Computed values

According to r²SCAN, an O atom (bonded to 3 In and 1 Ga at 1.89 to 2.52 Å) in a-InGaZnO$_4$ (quenched structure 1, no defects) (remark: such values missed their lab check; a learned potential made the glass) has a nuclear quadrupole coupling constant C_Q of ¹⁷O of 3.44 MHz and a quadrupole asymmetry parameter η of 0.39. According to RPBE, the Σ11 (332)[1-10] symmetric tilt grain boundary in rock-salt ZrN (remark: not checked against measurements; a lower structure may exist) has an interfacial energy of the grain boundary of 1.805 J m⁻². At the HSE06 on r2SCAN+rVV10 geometries level, Hf$_{0.5}$Zr$_{0.5}$O$_2$ (polar orthorhombic Pca2₁) doped with Y on 6.25% of the cation sublattice and charge-balanced by vacancies on 1.56% of O sites ((001) epitaxial film, +2% biaxial strain, alloy modeled by one Hf$_{15}$Zr$_{15}$Y$_2$O$_{63}$ SQS, polarization reversal of 32 formula units along the lowest path found without constraints) shows a theoretical band gap E$_g$ (at the transition state) of 5.0 eV. At the rev-vdW-DF2 level, a single Sb-for-Ni substitution 3.8 Å under the terminating Si plane of NiSi$_2$(111) (remark: metastable, as a structure with a displaced host atom lies lower) shows a vertical offset of Sb above the highest atoms of the clean substrate of -3.48 Å, an off-center displacement of Sb of 0.34 Å, a Sb–Si nearest-neighbour distance of 2.66 Å, a partial charge on Sb from Bader analysis of -0.07 e and a maximum atomic displacement d$_{max}$ in the host of 0.76 Å. According to r2SCAN+rVV10, the reaction O-H* + Hf(OiPr)4 → O-Hf(OiPr)3* + iPrOH (Hf(OiPr)4 = tetraisopropoxohafnium) at a full inhibitor layer of bis(dimethylamino)dimethylsilane (bound by SiMe2(NMe2)2 + H* → SiC4H12N* + C2H7N; 2.1 per nm²) on amorphous SiO2 with 4.1 OH per nm² (1.45 nm² cell) (remark: not checked against measurements; one patch of a glass that a learned potential made; the slab has a lower form) has an E(adsorbed products) − E(separated reactants) of -0.90 eV. At the r2SCAN+rVV10 level, a free-standing (01-11) film of 6 cation layers cut from hexagonal (P-3m1) La2O3 (indices based on a 3.9 × 3.9 × 6.1 Å unit cell, 2×1 supercell, coverage of 1 H$_2$O per 55 Å² on each side) (remark: not checked against measurements) shows an ECoN in cation layer 1 from the surface (mean of both sides) of 5.3, an ECoN in cation layer 2 from the surface (mean of both sides) of 6.0 and an ECoN in cation layer 3 from the surface (mean of both sides) of 5.9. According to r2SCAN+rVV10 + harmonic transition-state theory on rescaled r2SCAN geometries and vibrations, Br$_\text{i}$ diffusion in Ru (space group #194) (1 bar Br$_2$ atmosphere, fastest transport direction, lying in the (001) plane, ideal dilute solution assumed, compound formation excluded) (remark: not checked against measurements; the small cell strains the interstitial, raising its energy; the small cell strains the saddle, raising its energy) has a log10 permeability in atoms/(m·s) at 100 °C of -120.1, a log10 permeability in atoms/(m·s) at 400 °C of -58.9 and a log10 permeability in atoms/(m·s) at 800 °C of -30.5. At the LC-ωPBE-D3(BJ)/SMD//B3LYP-D4 with no outer waters level, the aqueous half-reaction [SbOF2(OH)3]²⁻ + 2 H⁺ + 2 e⁻ ⇌ [SbF2(OH)3]²⁻ + H2O (remark: the same calculation in ωB97M-V/SMD missed its lab check; the method's mean absolute error on like measurements is 0.44 V) shows a standard reduction potential on the SHE scale of 0.36 V. At the RPBE//rev-vdW-DF2 level, CH$_2$CN/Ni(111) (remark: the same calculation in rev-vdW-DF2 missed its lab check) shows a ΔE$_f$ (vs. CH$_4$(g), NH$_3$(g), H$_2$(g)) of 3.87 eV. At the r2SCAN with HSE06 band edges level, Ru$_\text{C}$ in 4H-SiC (lattice site of multiplicity 2 and Wyckoff letter a, bonded to 4 Si, bond lengths averaging 1.89 Å) (remark: less sure for a partly filled d or f shell; a charge may not be stable; the host's gap may be too narrow) shows a (0/−1) defect level above the top of the valence band of 2.95 eV, a (0/−1) defect level below the bottom of the conduction band of 0.19 eV, a (−1/−2) defect level above the top of the valence band of 3.04 eV and a (−1/−2) defect level below the bottom of the conduction band of 0.10 eV. At the r²SCAN level, an O atom (bonded to 2 In and 2 Zn; 3.55 Å from the defect) at interstitial H (charge -1; as H on metal; nearest metals Ga at 1.7 Å, In at 1.9 Å, Zn at 2.2 Å, Ga at 3.0 Å and In at 3.4 Å) in amorphous 3:1:2 indium-gallium-zinc oxide (remark: not checked against measurements; a learned potential made the glass; the structure isn't a minimum in HSE06; usually not the lowest form at this charge; without the cell's charged background, about 0.2 eV higher per unit of positive charge; with the core hole its sign may differ) shows an initial-state O 1s binding energy relative to the average for oxygen in the defect-free film of -0.10 eV and an initial-state oxygen 1s core-electron binding energy minus that of the same atom without the defect of 0.04 eV. At the PBEsol on rescaled r2SCAN geometries level, a free-standing (100) nanofilm (thickness 1.1 nm) of Mo (space group #229) (7 atomic planes, ordered array of 10.1 F adatoms per nm² on the upper surface) shows a maximum magnetic moment per atomic site of 0.00 Bohr magnetons.